First-principles data

| compound | symmetry | case | functional | remark | result | experiment |
|---|---|---|---|---|---|---|
| Ca₂ZnNSb | P2₁/m | biaxial ε_∥ = +1%, (100) plane | r²SCAN | - | energy relative to the unstrained cell 1.412 meV/atom; mean in-plane stress, positive in tension 1.077 GPa | - |
| Rh3Cu5 | I-4m2 | - | PET-OMat-S (machine-learned potential) | - | volume 12.8 Å³/atom | - |
| potassium tetrachloroaurate | P2₁/c | - | GGA-PBEsol | doubtful | hole mass (harmonic mean over directions) 2.615 m_e | - |
| C4H10Cl2N10Zn | C2/c | - | HISS | doubtful | electron effective mass 8.20 m_e | - |
| MgAl2HfO6 | P-3m1 | - | rev-vdW-DF2 | - | hole mass (harmonic mean over directions) 1.568 m_e; median energy of the optical transitions 9.849 eV | - |
| Ca₂Ir₄ZnSi₃ | P4̄m2 | - | GGA-PBEsol | - | formation energy -0.80 eV/atom | - |
| La₃Pt₃InGaSn | Pm | under biaxial strain of -4.5% in the (100) plane, other dimensions fixed | r²SCAN | - | mean distance to the nearest neighbour 2.792 Å; shortest distance from In to its first shell of neighbours 2.791 Å; longest distance from In to its first shell of neighbours 3.341 Å | - |
| Fr₃RbCu₄ | Pmmm | under biaxial strain of +1% in the (001) plane, other dimensions fixed | vdW-DF2 | doubtful: the gap is so narrow that the bands may be crossed or inverted | calculated smallest direct gap 0.162 eV | - |
| HfZr3Pb2As2 | P3m1 | - | r2SCAN+SOC | - | formation energy -0.78 eV/atom | - |
| Ga₆S₂OSe₆ | Imm2 | - | r²SCAN | - | electron effective mass 0.21 m_e | - |
| MgInF₅ | C2/c | - | DFT-LDA | - | electron effective mass 0.54 m_e | - |
| Bi2Te3-type indium(III) telluride | - | +2.25% strain applied along the [112̄0] axis | OFR2 | - | density of states within about 0.2 eV of the Fermi level 0.260 states/eV per atom | - |
| CuPd₃Au₂Sn₈ | Pm | - | AM05 | - | density of states within about 0.4 eV of the Fermi level 0.355 states/eV per atom | - |
| CsLuTe₂ | P6₃/mmc | - | BEEF-vdW | - | volume 39.8 Å³/atom | - |
| SOI2 | P21/m | - | MACE-MPA-0+D3(BJ) (machine-learned potential) | doubtful: it relaxed to a cell whose proportions differ from the given one's by over 8% | volume 32.2 Å³/atom | - |
| ZrCrSe4 | P2/m | - | r2SCAN+rVV10 | - | calculated band gap 0.00 eV | - |
| β-PbO | Pbcm | at 4 GPa | HSE | - | calculated band gap 2.76 eV | PbO (orthorhombic, Pbcm) at ambient pressure: band gap 2.7 eV (indirect) |
| niobium carbide | Immm | - | r²SCAN | - | formation energy -0.70 eV/atom | NbC (Fm-3m): formation enthalpy -140.6 kJ/mol (298.15 K) |
| FeCo₆Ge | P6̄m2 | - | MS-PBEl | doubtful: it includes the strain energy of another functional's geometry | formation energy -0.02 eV/atom | - |
| Pb₂ScBiO₆ | Fm3̄m | - | r²SCAN | - | volume 14.2 Å³/atom | - |
| LaFeAl₂O₆ | P4/mmm | - | SevenNet-l3i5 (machine-learned potential) | not the ground state | lowest optical phonon at the zone centre (negative if imaginary) -359.7 cm⁻¹ | - |
| C5H4Br2OS2 | C2/c | - | r2SCAN+D3(BJ) | - | formation energy -0.21 eV/atom | - |
| Hf₄ZrTiS₂Se₁₀ | P1 | biaxial ε_∥ = +3%, (001) plane | r2SCAN+D3(BJ) | - | energy relative to the unstrained cell 10.58 meV/atom; mean in-plane stress, positive in tension 2.249 GPa | - |
| Ti₃PtS₈ | R3̄m | P = 1.5 GPa | r2SCAN+D3(BJ) | - | lattice constant a 6.747 Å; lattice constant c 17.21 Å; density 4.371 g/cm³; mean distance to the nearest neighbour 2.400 Å; shortest distance from Pt to its first shell of neighbours 2.400 Å; longest distance from Pt to its first shell of neighbours 2.400 Å | - |
| BaSrZr₂O₆ | Amm2 | - | MACE-MPA-0 (machine-learned potential) | - | formation energy -3.37 eV/atom | - |
| rhombohedral antimony telluride | - | under +1.12% shear between [11̄00] and [0001] | HSE06+D3 | - | mean distance to the nearest neighbour 3.013 Å; shortest distance from Te to its first shell of neighbours 2.980 Å; longest distance from Te to its first shell of neighbours 3.151 Å | - |
| Ca₃ZnO | Pm3̄m | biaxial ε_∥ = -2%, (110) plane | HSE | - | volume 22.1 Å³/atom | - |
| MgLuCu₂ | Fm3̄m | - | PET-OMat-S (machine-learned potential) | - | lowest optical phonon at the zone centre (negative if imaginary) 83.59 cm⁻¹ | - |
| Ti₃HfC₄ | Cmmm | biaxial ε_∥ = -3%, (001) plane | HSE | - | calculated band gap 0.00 eV | - |
| MoCoSi | F4̄3m | - | PBEsol+SOC | - | magnetic moment 0.19 μB/atom | - |
| K₂TiN₂ | P3̄m1 | biaxial ε_∥ = +2.4%, (0001) plane | r²SCAN | - | volume 19.3 Å³/atom | - |
| CsRbCa2P2 | P4mm | - | r²SCAN | - | hole mass (harmonic mean over directions) 0.950 m_e | - |